[DFT (r2SCAN)] Ti7Ge2N10 (space group P-3m1): heat of formation = -1.46 eV atom⁻¹
[DFT (r2SCAN)] NbTi2BiK2O9 (space group Pmm2): shear modulus G = 59 GPa, Young modulus = 146 GPa